Calculated properties

Re3SnS4Te4 (R3m), Se substituting for S (next to 3 Re), 1 in 16 / rev-vdW-DF2 / D(E) averaged from about 0.4 eV below to about 0.4 eV above EF: 0.416 states/eV per atom
trigonal Zr2S3 (P-31c, trigonal), Ti_Zr (site 2 of 3), site fraction 1/16 / LDA / D(E) averaged from about 0.4 eV below to about 0.4 eV above EF: 0.493 states/eV per atom
Fe6BGe2 (P-62m) / HSE06 / D(E) averaged from about 0.4 eV below to about 0.4 eV above EF: 0.328 states/eV per atom / spin polarisation near the Fermi level: -25.39 % / maximum local spin moment: 2.863 Bohr magnetons
monoclinic Au7AgIn2Sb2 (C2/m, monoclinic), P_Sb, site fraction 1/4 / PBEsol / D(E) averaged from about 0.4 eV below to about 0.4 eV above EF: 0.378 states/eV per atom